Simulation summary

We ran RPBE//rev-vdW-DF2 on the reaction Ru(CH2CHCHCH2)(PhEt)* + O* → Ru(cyclo[C(CHCH3)CHCHCHCHCH])(CH2CHCHCH2)* + OH* on Ru(10-11) (PhEt: ethylbenzene) (remark: this method puts whole depositions too far uphill; a bond is so stretched that an adsorbate may be little more than its pieces) and found that its surface reaction energy ΔE, each adsorbate in its own cell is 0.20 eV. We ran optB88-vdW//rev-vdW-DF2 on Mo(CH3)I3* dissociation into MoI3* and CH3* on Mo(110) (remark: this method puts whole depositions too far uphill; a bond is so stretched that an adsorbate may be little more than its pieces) and found that its surface reaction energy ΔE, each adsorbate in its own cell is -0.48 eV.